(2×1) phase of H-capped Si(001), neutral Sb atom on Si's site, 2.36 nm² supercell | r2SCAN+rVV10 (remark: a state is metallic, and so sensitive to the k-mesh) | mean length of the Sb atom's bonds to the host (in the top atomic layer) 2.60 Å | mean length of the Sb atom's bonds to the host (in the third atomic layer (between the dimer rows)) 2.59 Å | mean length of the Sb atom's bonds to the host (in the third atomic layer (under a dimer row)) 2.56 Å | mean length of the Sb atom's bonds to the host (in the fourth atomic layer (between the dimer rows)) 2.59 Å | mean length of the Sb atom's bonds to the host (in the fourth atomic layer (under a dimer row)) 2.54 Å | mean length of the Sb atom's bonds to the host (in the sixth atomic layer) 2.56 Å